DFT results

Task: estimate the r²SCAN+rVV10 result for a surface Ge atom (bonded to H and 2 Ge, and to Al of the adsorbate; 0.2 Å above the adsorbate-free surface's top heavy atom) beside reacted AlMe2(OiPr) (inserted into a surface Ge-Si bond) on Si$_{0.5}$Ge$_{0.5}$(100)-(2×1) slab whose dimer atoms each carry one H (θ = 0.82 nm⁻²) (remark: one random arrangement of the alloy; other products may be lower).
Answer: interatomic distance between bonded Ge and H atoms 1.55 Å, length of the Ge–Ge bond 2.44 Å and length of the Ge-Al bond to the adsorbed species 2.52 Å

Q: What does HISS give for defect complex of Sn_Ga and H near the interface of amorphous SiO$_{2}$ on amorphous InGaZnO$_{4}$ (a-InGaZnO$_{4}$ side of interface 1, d = 0.2 Å) (remark: one site in one model; not checked against measurements)?
A: The E$_{bind}$ of H (isolated-atom reference, positive = stable against loss of the atom), E$_{F}$ at the amorphous InGaZnO$_{4}$ VBM is 5.94 eV, the detachment energy of hydrogen as a free atom when the Fermi level lies at midgap of amorphous InGaZnO$_{4}$ is 4.16 eV and the binding energy of H relative to a free H atom (positive if bound), Fermi level at the CBM of amorphous InGaZnO$_{4}$ is 2.39 eV.

Q: What does ωB97X-D3(BJ) give for gaseous CoBr⁺ (quartet, cation of: cobalt monobromide)?
A: The q$_{Hirshfeld}$(Co) is 0.91 e, the q$_{Hirshfeld}$(Br) is 0.09 e, the Hirshfeld spin population on the Co atom is 2.65 and the Hirshfeld spin population on the Br atom is 0.35.

Task: estimate the ωB97M-V//ωB97X-D3(BJ) result for gaseous Cu(nacnac)(NH3) (name: ammine(N,N'-dimethyl-2,4-pentanediiminato)copper) (remark: not checked against measurements).
Answer: IE_v 6.08 eV and AIE 5.96 eV

Task: estimate the r²SCAN molecular dynamics result for the recoil ejection of H from the surface of Si(111), with one CH3 on each top Si atom (hydrogen at the very top of the slab, attached through 1 H–C bond, recoiling perpendicularly outward, 0 K, 1.15 nm² cell) (remark: not checked against measurements).
Answer: estimated outward kinetic energy E$_{k}$ retained by the hydrogen atom after ejection by a recoil of 5.272 eV 0.04 eV, estimated outward kinetic energy E$_{k}$ retained by the hydrogen atom after ejection by a recoil of 5.562 eV 0.30 eV and estimated outward kinetic energy E$_{k}$ retained by the hydrogen atom after ejection by a recoil of 6.772 eV 1.60 eV

Q: What does rev-vdW-DF2 give for a 5-atom Mn cluster on α-cristobalite SiO2(101) with 4.9 single silanols per nm² (lowest form found, unreacted with the surface) (remark: the same calculation in r2SCAN+rVV10 missed its lab check; rests on an intact structure that is metastable against reacting with the surface; its magnetic state differs between methods)?
A: The −E$_{form}$ per atom of the adsorbed cluster, relative to isolated adatoms (positive = stable) is 1.10 eV, the single-atom removal energy, referenced to an isolated adatom on the surface is 1.89 eV, the binding energy per atom relative to free atoms (positive = bound) is 1.49 eV and the E_3 + E_2 − E$_{N}$ (adsorbed clusters, N the total number of atoms) is 3.38 eV.

Task: estimate the PBEsol on r²SCAN+rVV10 geometries result for perovskite GdScO3 ((001) film at +2% biaxial strain, space group P21/m, pseudocubic axes a ≤ b) (remark: this method missed its lab check).
Answer: optical relative permittivity parallel to a 4.91, b-axis optical permittivity 4.67 and electronic (ion-clamped) permittivity along c 4.92

Q: What does HSE06 on r²SCAN geometries give for an O atom (bonded to 2 In and 2 Ga; 3.68 Å from the defect) at an O vacancy holding one H (charge -1; as H on metal; the missing O was bonded to 3 In and 1 Zn; nearest metals In at 1.9 Å, In at 2.2 Å, In at 2.2 Å, In at 2.4 Å and Zn at 2.9 Å) in In-Ga-Zn oxide (amorphous, 4:2:3 metal atomic ratio) (remark: such values missed their lab check; a learned potential made the glass; it may ionize in a larger cell; metals trap two of the electrons, and in HSE06 such forms are almost never as stable as charge +1)?
A: The oxygen-17 quadrupolar coupling C_Q is 1.81 MHz.

Q: What does r²SCAN+rVV10 give for bilayer α-In$_{2}$Se$_{3}$ with AcBbA BcCaB stacking (tetrahedral sides facing each other) (P$_{⊥}$ = 4 GPa, sites bottom → top, anions uppercase) (remark: not checked against measurements; a layer's own planes slip at some shifts, so it may keep its form only by symmetry)?
A: The calculated bandgap is 0.96 eV.

Task: estimate the rev-vdW-DF2 result for the surface reaction cyclo[C(CH$_{2}$CH$_{3}$)CH$_{2}$CH$_{2}$CH$_{2}$CH]* → cyclo[C(CH$_{2}$CH$_{3}$)CH$_{2}$CH$_{2}$CHCH]* + H* on a δ-Ni$_{2}$Si(100) surface terminated by Ni (axes chosen so that b < a < c) (remark: this method missed its lab check).
Answer: activation energy from the adsorbed reactant 0.84 eV and E$_{TS}$ relative to the gas-phase reactant -0.80 eV

Task: estimate the rev-vdW-DF2 result for the band of the up-and-down vibration of H bonded to three Ru (one mode per cell) at the reacting site after the step N2H4 → NHNH2* + H* (N2H4 dissociates at a bond to H) on pristine Ru(0001) (cell covering 1.0 square nanometres) (remark: such values missed their lab check in r2SCAN+rVV10; the product may have lower forms).
Answer: harmonic frequency 1104 cm^-1

Task: estimate the scalar-relativistic Hartree-Fock result for a free pair of neutral bromine and lutetium atoms (state: lowest found, energy reference: free atoms) (remark: not checked against measurements).
Answer: interaction potential at an internuclear distance of 0.8 Å 511.6 eV, interaction potential at an internuclear distance of 0.9 Å 319.0 eV, interaction potential at an internuclear distance of 1 Å 203.9 eV, interaction potential at an internuclear distance of 1.1 Å 132.7 eV, interaction potential at an internuclear distance of 1.2 Å 88.55 eV and interaction potential at an internuclear distance of 1.3 Å 60.30 eV

Q: What does transition-state theory on optB88-vdW//r²SCAN+rVV10 give for the reaction O-H* + HfCpCl3 → O-Hf(C5H5)Cl2* + HCl (HfCpCl3 = trichloro(cyclopentadienyl)hafnium) at a full inhibitor layer of (dimethylamino)trimethylsilane (bound by SiMe3(NMe2) + H* → SiC3H9* + C2H7N; 2.5 per nm²) on amorphous HfO$_{2}$ with 6.7 OH/nm² (cell footprint 1.19 nm², gas pressure set to 10 Pa) (remark: not checked against measurements; from a constrained structure, not a true saddle; one patch of a glass that a learned potential made; with estimated vibrations)?
A: The log10 of the net rate per site in s⁻¹ at 150 °C, ignoring competing reactions is -10.0, the log10 of the net rate per site in s⁻¹ at 250 °C, ignoring competing reactions is -8.7 and the log10 of the net rate per site in s⁻¹ at 350 °C, ignoring competing reactions is -7.7.

Q: What does LAK on r²SCAN geometries give for an O atom (bonded to 3 In and 1 Ga at 2.01 to 2.35 Å) in amorphous InGaZnO$_{4}$ cooled from the melt at 3 K/ps (quenched sample no. 5, free of defects) (remark: such values missed their lab check; a learned potential made the glass)?
A: The oxygen-17 quadrupolar coupling C_Q is -2.10 MHz.

Q: What does r²SCAN give for Hf_i near the m-HfO$_{2}$(001)/a-SiO$_{2}$ interface (1.1 Å into the amorphous SiO2 from interface 2, bonded to 5 O at charge +4, bonded to 6 O at charge -2, Fermi level at the VBM of monoclinic HfO2, against hcp Hf) (remark: one site in one model; includes a wider rearrangement of the stack; the defect moves or rebonds away from this site; not checked against measurements)?
A: The formation energy, charge state +3 is -8.92 eV, the formation energy, charge state +2 is -7.15 eV, the formation energy, charge state +1 is -3.43 eV, the formation energy, charge state 0 is -0.48 eV, the formation energy, charge state -1 is 4.44 eV and the formation energy, charge state -2 is 9.14 eV.

Task: estimate the r²SCAN result for the 13 non-hydroxyl O atoms (those within 4 Å of the defect) at interstitial H (charge -1; as a hydroxyl; nearest metals Ga at 2.4 Å, Zn at 2.5 Å, In at 2.6 Å, Zn at 2.7 Å and Ga at 3.1 Å) in In-Ga-Zn oxide (amorphous, 2:1:1 metal atomic ratio) (remark: not checked against measurements; a learned potential made the glass; metals trap two of the electrons, and in HSE06 such forms are almost never as stable as charge +1; includes a lasting rearrangement of the glass; without the cell's charged background, about 0.2 eV higher per unit of positive charge).
Answer: mean initial-state O 1s core-level shift (CLS) in binding energy vs. the same atoms without the defect 0.03 eV

Q: What does HSE06 (relaxed in HSE06) give for interstitial H in amorphous In2O3 (180-atom sample no. 5, Fermi level at the conduction band minimum, against ½H2) (remark: a learned potential made the glass; the activation energy is too high, to judge by measurements)?
A: The sum of the lowest formation energy and the long-range migration barrier, charge +1 is -0.24 eV.

Q: What does ωB97M-V//ωB97X-D3(BJ) give for gaseous SiCl(NH2)2 (name: diamidochlorosilicon)?
A: The ΔE$_{relax}$ (cation, neutral geometry → cation geometry) is -1.66 eV and the ΔE for anion relaxation from the neutral equilibrium structure is -0.93 eV.

Q: What does r²SCAN with HSE06 band edges give for the Fe$_{Ba}$ defect in rhombohedral BaTiO$_{3}$ (remark: this method missed its lab check on levels)?
A: The zero-phonon line for hole capture in charge state 0 is 2.43 eV, the d$_{FC}$ (hole capture, initial charge state 0) is 1.69 eV, the mean energy of the phonons coupled to hole capture by a centre of charge 0 is 38 meV, the lower bound on the electron–phonon coupling strength (Huang–Rhys S) for hole capture at defect charge 0 is 44.2 and the ΔE$_{b}$ (classical, nonradiative hole capture, q = 0) is 0.08 eV.

Q: What does r²SCAN+rVV10 give for β-Si$_{3}$N$_{4}$(0001) (initially 6.0 F/nm² + 6.0 NH/nm²) after 2.0 (N → 3 F) exchanges per nm² (simulation cell with a 1.50 nm² cross-section parallel to the surface) (remark: a rebuilt layer, which a real surface needn't reach)?
A: The vacuum level shift relative to the unmodified surface, referenced to the electrostatic potential deep in the slab is 0.56 eV.

Task: estimate the r²SCAN (VASP) result for Ge on Ga's site at the intrinsic stacking fault on (111) in GaP (F-43m) (charge +1) (remark: not checked against measurements; uncertain by about 0.005 eV from the potential step across the fault).
Answer: dopant segregation energy at the site closest to the fault plane, taken from the side of the polar fault with the lower dopant energy, negative values meaning segregation is favored 0.001 eV and dopant segregation energy at the most favorable site near the fault, taken from the side of the polar fault with the lower dopant energy, negative values meaning segregation is favored -0.004 eV

Q: What does PBEsol give for the band of the Al-N stretch of NH2 bonded to Al (mixed with the motion of the slab's own bonds; one mode per cell) at the reacting site after the step N-H* + HfCl4 → N-HfCl3* + HCl on AlN(10-10), with one NH2 on each top Al and one H on each top N (0.9 nm² cell) (remark: not checked against measurements; the product may have lower forms; rough, from few k-points)?
A: The infrared band strength per cell, summed over the two in-plane axes is 50 km/mol.

Q: What does PBEsol give for Ge on P's site in zinc-blende BP (F-43m) (charge -1)?
A: The diagonal element of the isotropic on-site force-constant matrix of Ge is 19.8 eV/Å².

Task: estimate the r²SCAN+rVV10 with HSE06 band edges result for the Ga$_{As}$ defect in α-As$_{2}$Se$_{3}$ (Wyckoff site 4e with 3 Se neighbors at an average distance of 2.42 Å, under the growth conditions most favorable to the defect, Δμ_Ga = -1.39 eV and Δμ_As = 0 eV relative to the elemental phases) (remark: not checked against measurements).
Answer: ΔE$_{f}$(q = 0) with the Fermi energy at the VBM 0.72 eV and defect formation energy at mid-gap 0.72 eV